* InGaZnO4 (amorphous, quench rate = 270 K/ps), O atom (bonded to 1 In, 2 Ga and 1 Zn; 3.00 Å from the defect) at interstitial H (charge -1; as H on metal; nearest metals Ga at 1.6 Å, Zn at 3.0 Å, In at 3.0 Å, Zn at 3.1 Å and Ga at 3.2 Å): LAK on r2SCAN geometries (remark: such values missed their lab check; a learned potential made the glass; usually not the lowest form at this charge; includes a lasting rearrangement of the glass) quadrupole coupling C_Q of ¹⁷O -2.38 MHz